First-principles data

trigonal Fe7Ni2 [No. 164] by r²SCAN => average volume per atom 12 Å3/atom
monoclinic BaRh2Si2 [No. 14] by r²SCAN => average volume per atom 20 Å3/atom
trigonal PdPtSb2 [No. 164] by GGA-PBEsol => average volume per atom 20 Å3/atom
BaSrO2 [P-6m2] by r²SCAN => average volume per atom 19 Å3/atom
tetragonal SrNbNO2 [No. 108] by TPSSh => average volume per atom 13 Å3/atom
monoclinic CaMg3Zn [No. 11] by vdW-DF-cx (remark: doubtful: it relaxed to a cell whose proportions differ from the given one's by over 8%) => average volume per atom 24 Å3/atom
monoclinic ZrScIr3In2 [No. 6] by MACE-MPA-0 (machine-learned potential) => average volume per atom 19 Å3/atom
monoclinic Ba6Se5 [No. 12] by SOGGA11 => average volume per atom 40 Å3/atom
orthorhombic SnSi2Ge3 [No. 20] by GGA-PBEsol => average volume per atom 23 Å3/atom
AuAlS2 [P2/c] by HSE => average volume per atom 19 Å3/atom
triclinic ordered Mg0.2Zn0.4Hg0.4Se0.4Te0.6 [No. 1] by r²SCAN => average volume per atom 30 Å3/atom
monoclinic PdTa2Te6 [No. 12] by rVV10 => average volume per atom 28 Å3/atom
cubic ZrCoNiIn [No. 216] by SevenNet-l3i5 (machine-learned potential) => average volume per atom 16 Å3/atom
monoclinic Au3Al3SeS5 [No. 8] by HSE => average volume per atom 20 Å3/atom
monoclinic Sr2Pd6Sn [No. 12] by SG4 => average volume per atom 20 Å3/atom
tetragonal Pt5CdSi [No. 123] by HSE => average volume per atom 16 Å3/atom
orthorhombic CsCNSe [No. 62] by r²SCAN => average volume per atom 28 Å3/atom
monoclinic FePd4Ni7 [No. 10] by EAM (force field) => average volume per atom 12 Å3/atom
rhombohedral BaMgAgGa [No. 160] by GGA-PBEsol => average volume per atom 27 Å3/atom
TaNb3Ni16Al4 [P-43m] by r²SCAN => average volume per atom 12 Å3/atom
tetragonal Sr4CaCdPNBi2 [No. 99] by BEEF-vdW => average volume per atom 31 Å3/atom
monoclinic BaCaPdAg [No. 5] by GGA-PBEsol => average volume per atom 28 Å3/atom
In3GaTeSe3 [Cm] by rev-vdW-DF2 => average volume per atom 30 Å3/atom
Ti4Mo2NiRh [P4/mmm] by r²SCAN => average volume per atom 15 Å3/atom